Computed values

| Crystal | Symmetry | Functional | Net moment [μB/atom] |
|---|---|---|---|
| PbAuInO5 | Pna21 | r2SCAN+rVV10 | 0.00 |